Simulation summary

Within r²SCAN+rVV10, CsY3Hf2Zr2N8 (R-3m, no. 166) is found to have a percentage of total facet area from the dominant form in the equilibrium morphology of 72 %, an elongation of the Wulff polyhedron of 1, a sphericity Ψ of the equilibrium particle shape of 0.59 and a formation energy of a 5 nm nanoparticle of -1.735 eV atom⁻¹.

Within r²SCAN+rVV10, CsNaUS3 (Cmcm) is found to have a percentage of total facet area from the dominant form in the equilibrium morphology of 40 % and a Wulff shape flatness of 2.03.

Within DFT-r2SCAN, Fe19Ga3GeTe4 (Pmm2, no. 25) (remark: 65% if the elements aren't told apart) is found to have a percentage of total facet area from the dominant form in the equilibrium morphology of 33 %.

Cs2K2Ge3Ta2SiO15 (P1, no. 1) was studied in DFT-r2SCAN, where its percentage of total facet area from the dominant form in the equilibrium morphology equals 73 % and its elongation of the Wulff polyhedron equals 1.09.

Within DFT-PBEsol, RbSc15O4 (P-6m2, no. 187) is found to have a percentage of total facet area from the dominant form in the equilibrium morphology of 78 %, an elongation of the Wulff polyhedron of 1 and a formation energy of a 5 nm nanoparticle of -1.054 eV atom⁻¹.

Within DFT-r2SCAN, Ni5Pt6 (P1, no. 1) (remark: 74% if the elements aren't told apart) is found to have a percentage of total facet area from the dominant form in the equilibrium morphology of 19 %.

CaLaTe2 (P4/mmm, no. 123) (face: (0 0 1)) was studied in r²SCAN+rVV10 (remark: 100% if the elements aren't told apart), where its percentage of total facet area from the dominant form in the equilibrium morphology equals 67 %.

ordered Na0.5Li3.5V4B9F (P3m1, no. 156) was studied in DFT-r2SCAN, where its percentage of total facet area from the dominant form in the equilibrium morphology equals 76 %, its elongation of the Wulff polyhedron equals 1 and its sphericity Ψ of the equilibrium particle shape equals 0.55.

GeTa2O6 (Cc, no. 9) was studied in r²SCAN+rVV10, where its percentage of total facet area from the dominant form in the equilibrium morphology equals 40 %.

Na2ZnSiSe3S (P-4m2) was studied in r²SCAN+rVV10, where its percentage of total facet area from the dominant form in the equilibrium morphology equals 42 %, its Wulff shape flatness equals 1, its elongation of the Wulff polyhedron equals 2.24, its sphericity Ψ of the equilibrium particle shape equals 0.87 and its formation energy of a 5 nm nanoparticle equals -0.896 eV atom⁻¹.

RbSc3Ti2N6 (P-3m1, no. 164) was studied in DFT-r2SCAN, where its percentage of total facet area from the dominant form in the equilibrium morphology equals 55 %, its elongation of the Wulff polyhedron equals 1, its sphericity Ψ of the equilibrium particle shape equals 0.74 and its formation energy of a 5 nm nanoparticle equals -1.655 eV atom⁻¹.

RbCuSiTe2Se (C2221, no. 20) was studied in r²SCAN+rVV10, where its percentage of total facet area from the dominant form in the equilibrium morphology equals 53 % and its Wulff shape flatness equals 1.1.

BaNi3Co2O10 (C2/m) was studied in r²SCAN+U+rVV10, where its percentage of total facet area from the dominant form in the equilibrium morphology equals 46 % and its Wulff shape flatness equals 2.14.

UB6O12 (Pc, no. 7) was studied in DFT-r2SCAN, where its percentage of total facet area from the dominant form in the equilibrium morphology equals 89 %.

TlBaBi2Nb3O12 (R32, no. 155) was studied in DFT-r2SCAN, where its percentage of total facet area from the dominant form in the equilibrium morphology equals 65 % and its elongation of the Wulff polyhedron equals 1.

Within DFT-r2SCAN, Zr10Pb3B16 (P3m1, no. 156) is found to have a percentage of total facet area from the dominant form in the equilibrium morphology of 83 % and a Wulff-shape surface energy Σγ_hkl A_hkl/ΣA_hkl of 0.62 J m-2.

Within DFT-r2SCAN, BaFe2Co (Cmcm, no. 63) (remark: 52% if the elements aren't told apart) is found to have a percentage of total facet area from the dominant form in the equilibrium morphology of 37 %.

La2ScZrN4 (Imma, no. 74) was studied in DFT-r2SCAN (remark: 100% if the elements aren't told apart), where its percentage of total facet area from the dominant form in the equilibrium morphology equals 67 %.

Ag12Te (P4/nmm, no. 129) was studied in r²SCAN+rVV10 (remark: with most of the surface rearranged), where its percentage of total facet area from the dominant form in the equilibrium morphology equals 74 % and its elongation of the Wulff polyhedron equals 1.

NaMg2Zr5N4 (P-3m1, no. 164) was studied in DFT-r2SCAN, where its percentage of total facet area from the dominant form in the equilibrium morphology equals 56 %, its elongation of the Wulff polyhedron equals 1, its sphericity Ψ of the equilibrium particle shape equals 0.75 and its formation energy of a 5 nm nanoparticle equals -1.140 eV atom⁻¹.

Within DFT-r2SCAN, RbSr2La2BiCu3O10 (P-1) is found to have a percentage of total facet area from the dominant form in the equilibrium morphology of 85 %, a Wulff shape flatness of 9.78, an elongation of the Wulff polyhedron of 1.17 and a sphericity Ψ of the equilibrium particle shape of 0.42.

Within DFT-r2SCAN, Th3Zr3CN5 (Cm) (remark: 98% if the elements aren't told apart) is found to have a percentage of total facet area from the dominant form in the equilibrium morphology of 65 %.

Within r²SCAN+rVV10, KSc4Zr6C9F2 (R-3m, no. 166) is found to have a percentage of total facet area from the dominant form in the equilibrium morphology of 59 %, an elongation of the Wulff polyhedron of 1 and a formation energy of a 5 nm nanoparticle of -1.131 eV atom⁻¹.

RbCa2La2BiFe2TiO12 (P-1, no. 2) was studied in DFT-r2SCAN, where its percentage of total facet area from the dominant form in the equilibrium morphology equals 82 %, its Wulff shape flatness equals 8.41 and its elongation of the Wulff polyhedron equals 1.14.